gaseous PtI4 by ωB97M-V//PBE0-D3(BJ) (remark: spin-contaminated; the program warned about an electronic state; a species has a lower, rearranged form) → energy of the triplet relative to the singlet 22.1 kJ/mol
interstitial O in non-crystalline In-Zn oxide of metal ratio In:Zn = 1:2, site relaxing to a peroxide at q = 0, d(O–In) = 2.23, 2.32 Å on the first O and 2.19, 2.29, 2.41 Å on the second by DFT-HSE06 (remark: a learned potential made the glass; not checked against measurements, and a related check on crystals missed; a single hole may be bound too weakly; one site in one model) → effective correlation energy U -0.75 eV